Calculated properties

DFT (LDA) predicts that orthorhombic GeSi₂O₆ (C222) (-2% [001] uniaxial strain) has an energy relative to the unstrained cell of 1.391 meV/atom and a uniaxial stress, positive in tension of -1.444 GPa.
MEAM (force field) gives monoclinic Fe₇Co (P2/m) (+1.6% biaxial (100) strain at constant perpendicular cell length) an energy relative to the unstrained cell of 8.007 meV/atom and a mean in-plane stress, positive in tension of 6.587 GPa.